First-principles data

SnAlInZnN4 in P21 / r2SCAN+rVV10 / energy of formation: -0.5 eV per atom
HgTiS2 in R-3m / DFT-r2SCAN / energy of formation: -1.1 eV per atom
Bi3YO9 in P-31m / r2SCAN+rVV10 / energy of formation: -1.4 eV per atom
La4Sb5 in P-43m, no spin / DFT-r2SCAN / energy of formation: -1.1 eV per atom
Sn5Nb16C12 in P63/mmc / r2SCAN+rVV10 / energy of formation: -0.6 eV per atom
HfPd2La4Te8 in I-4 / r2SCAN+rVV10 / energy of formation: -1.4 eV per atom
LaCr4C4 in I4/m / DFT-r2SCAN / energy of formation: -0.1 eV per atom
half-Heusler IrMnSb / DFT-r2SCAN / energy of formation: -0.4 eV per atom
Zn8Ge6IrNbO24 in P-1 / r2SCANh / energy of formation: -1.7 eV per atom
ZnB2O4 in I-42d / r2SCAN+rVV10 / energy of formation: -2.3 eV per atom
InAgBaSe3 in Cmcm / r2SCAN+rVV10 / energy of formation: -1.1 eV per atom
Bi4Te5S in Cm / r2SCAN+rVV10 / energy of formation: -0.3 eV per atom